Simulation summary

harmonic transition-state theory on r2SCAN+rVV10//rev-vdW-DF2 run on reaction Rh(C2H4)2(acac)* → Rh(C2H4)(acac)* + C2H4* on Rh(111) precovered with 11.4 Al per nm², 1.57 nm² cell, acac: acetylacetonate (remark: the same calculation in rev-vdW-DF2 missed its lab check on clean surfaces' barriers; the layer has a lower arrangement that the search missed; the barrier may be far too high, as the path may not begin at the reactant's lowest pose; the surface itself rearranges; the energy of spin polarization is rev-vdW-DF2's; the search may have missed a lower arrangement of the layer; the slab's lower magnetic state isn't used; may be too fast, as any rise to the separated fragments isn't counted) finished: base-10 logarithm of the reactive sticking coefficient at 300 °C = 0.0